Calculated properties

| Formula | Case | Theory | Remark | Result |
|---|---|---|---|---|
| O interstitial near the SiO2/Si3N4 interface | amorphous Si3N4 layer, 1.5 Å away from interface 2, bonded to 3 silicon atom(s) when the charge is +2 and 2 when it is -2 | DFT-r2SCAN | one site in one model; a metastable level in HSE06; the defect moves or rebonds away from this site; its depth differs with its charge; the same calculation in HSE06 missed its lab check | (0/-1) charge transition level above the VBM of amorphous Si3N4 1.32 eV; (-1/-2) charge transition level above the VBM of amorphous Si3N4 1.23 eV |
| hydrogen interstitial near the heterointerface of an amorphous Al2O3 film on amorphous Si3N4 | 2.3 Å deep in the amorphous Si3N4 measured from interface #2, number of bonds: 1 to N for charge +1 e, 1 to Al and 1 to Si for charge -1 e | DFT-HSE06 | one site in one model; a metastable level; the H stays a proton, with its electrons on the stack's own atoms; this method missed its lab check | (+1/0) charge transition level above the VBM of amorphous Si3N4 3.73 eV; CTL (+1/0) depth below the a-Si3N4 CBM 0.71 eV; (+1/0) charge transition level above the VBM of amorphous Al2O3 5.87 eV; CTL (+1/0) depth below the a-Al2O3 CBM -0.43 eV |